| Compound | System | Functional | Remark | Adsorption energy (negative if bound) [eV] |
|---|---|---|---|---|
| HCl adsorbed on amorphous SiO2 with 4.1 Si-CH3 per nm² | coverage 0.69 per nm², intact | HSE06-D3//r²SCAN+rVV10 | not checked against measurements; one small patch, and a learned potential made the glass | -0.40 |